Simulation summary

When the ClCs3F2(10-10) surface (space group No. 164) (15.2 Å thick film) is calculated with DFT-HSE06, the calculated VBM–CBM gap is 5.4 eV. When a neutral Na-site vacancy (V_Na) (site 2 of 2) in sodium yttrium oxide (NaYO2) (space group No. 15) (32 atoms/cell) is calculated with DFT-HSE06, the calculated maximum bandgap in the neighbourhood of the Fermi energy is 5.290 eV, the calculated occupied-unoccupied gap is 0.297 eV, the net spin magnetization integrated over the cell is 1 μB and the maximum spin magnetic moment on a single atom is 0.372 μB. We ran DFT-HSE06 on the ordered GaP0.75Sb0.25(100) surface (space group No. 121) (11.2 Å thick film) and found that its calculated smallest direct gap is 0.669 eV. When the CaGa2Pt(001) surface (space group No. 63) (6.9 Å thick film) is calculated with DFT-r2SCAN, the γ_surf is 1.1 J m-2.